Computed values

r²SCAN run on SiC7 [Cm] finished: mean distance from the C site to its 4 nearest neighbours = 1.632 Å